DFT results

When KNa$_{3}$Te$_{2}$ (space group P-4m2) is calculated with DFT-LDA, the formation energy referenced to the Fm-3m phases of K$_{2}$Te and Na$_{2}$Te is 26.96 meV per atom.